First-principles data

[HSE] zincite (zinc oxide), vacancy-Sn pair (V_Zn–Sn_Zn), charge +2, spin 1, about Cs symmetry, nucleus: Sn with 5 O at 1.93 to 2.33 Å, part of the defect, 4.42 Å from the atom with the most spin (remark: the isotropic part lacks core polarization): principal ¹¹⁹Sn hyperfine value (smallest in size) = 5.68 MHz, principal ¹¹⁹Sn hyperfine value (middle in size) = 6.21 MHz, principal ¹¹⁹Sn hyperfine value (largest in size) = 6.46 MHz
[HSE] cassiterite (tin dioxide), Fe atom occupying a Sn lattice site (Fe_Sn), charge +1, spin 3/2, about D2h symmetry, nucleus: Sn with 6 O at 2.05 to 2.12 Å, 3.69 Å from the atom with the most spin, mean of 4 alike (remark: the ground state is unsure; the isotropic part lacks core polarization): principal ¹¹⁹Sn hyperfine value (smallest in size) = -23.6 MHz, principal ¹¹⁹Sn hyperfine value (middle in size) = -24.4 MHz, principal ¹¹⁹Sn hyperfine value (largest in size) = -26.3 MHz
[HSE] wurtzite GaN (P63mc), Sn on Ga's site next to a vacancy of Ga, charge -1, spin 1/2, about C1 symmetry, nucleus: Sn with 4 N at 1.96 to 2.11 Å, part of the defect, 4.63 Å from the atom with the most spin (remark: the isotropic part lacks core polarization): principal ¹¹⁹Sn hyperfine value (smallest in size) = 7.20 MHz, principal ¹¹⁹Sn hyperfine value (middle in size) = 8.01 MHz, principal ¹¹⁹Sn hyperfine value (largest in size) = 8.64 MHz
[HSE] diamond cubic silicon, Sn-vacancy complex (V_Si–Sn_Si), charge +1, spin 1/2, about C2h symmetry, nucleus: Sn with 6 Si at 2.87 to 2.89 Å, part of the defect, 2.87 Å from the atom with the most spin (remark: sensitive to the k-mesh; the isotropic part lacks core polarization): principal ¹¹⁹Sn hyperfine value (smallest in size) = 513 MHz, principal ¹¹⁹Sn hyperfine value (middle in size) = 527 MHz, principal ¹¹⁹Sn hyperfine value (largest in size) = 582 MHz
[HSE] monoclinic HfO2 (P21/c), Sn on Hf's site, charge +1, spin 1/2, about C1 symmetry, nucleus: Sn with 7 O at 2.03 to 2.33 Å, part of the defect, 2.16 Å from the atom with the most spin (remark: the isotropic part lacks core polarization): principal ¹¹⁹Sn hyperfine value (smallest in size) = 117 MHz, principal ¹¹⁹Sn hyperfine value (middle in size) = 121 MHz, principal ¹¹⁹Sn hyperfine value (largest in size) = 134 MHz